At the PBEsol ΔSCF on r²SCAN+rVV10 geometries level, a surface Mo atom (bonded to 10 Mo, and to N of the adsorbate; 0.2 Å above the adsorbate-free surface's top heavy atom; one of 4 alike) beside the adsorbed product of the step Ta(NMe2)5 → Ta(NMe2)4* + NMe2* on adsorbate-free Mo(110) (coverage 0.89 per nm²) (remark: its lab check passed, but had no case like this; the product may have lower forms) shows a Mo 3d5/2 binding energy (referenced to the Fermi level, calibrated to one measured line) of 227.81 eV and a Mo 3d5/2 binding energy shift relative to the substrate peak of -0.09 eV.